1. the reaction Mo(Cp)* → Mo* + (Cp)* on Si-terminated tetragonal MoSi2(112): harmonic transition-state theory on rev-vdW-DF2 (remark: this method missed its lab check on barriers; the surface itself rearranges; a much lower path may exist) log10 of the backward rate constant in s⁻¹ (300 °C, per site at unit coverages) 8.8
2. SiHCH3(a) → SiCH3(a) + H(a) on the Ru(0001) facet: harmonic transition-state theory on RPBE//rev-vdW-DF2 log10 of the backward rate constant in s⁻¹ (300 °C, per site at unit coverages) 11.1